Computed values

Crystal; Symmetry; Case; Functional; Remark; Engineering shear strain at the peak stress [%]
Al₂O₃; R-3c; corundum prototype, shear system (0001)[2-1-10], all other strains free to relax; RPBE; not checked against measurements; 16.1